Calculated properties

| Compound | Symmetry | Case | Theory | Remark | ε(+/2+) − E$_{v}$ [eV] | E$_{c}$ − ε(+/2+) [eV] | ε(0/+) − E$_{v}$ [eV] | E$_{c}$ − ε(0/+) [eV] | ε(−/0) − E$_{v}$ [eV] | E$_{c}$ − ε(−/0) [eV] |
|---|---|---|---|---|---|---|---|---|---|---|
| ordered Hf$_{0.5}$Zr$_{0.5}$O$_{2}$ | #2 | W replacing Hf, alloy with an ordered atomic arrangement | HSE06 | spin-orbit coupling matters here, and is left out; less sure for a partly filled d or f shell; the host's gap may be too narrow | 2.90 | 2.55 | 3.51 | 1.94 | 5.15 | 0.30 |